First-principles data

Calculations on monoclinic ZrGe2Si3N8 in Pm, monoclinic with DFT (r2SCAN) (remark: doubtful: it includes the strain energy of another functional's geometry) yield a formation energy referenced to the Pm phases of Ge3Si3N8 and Zr3Si3N8 of 29.57 meV atom⁻¹.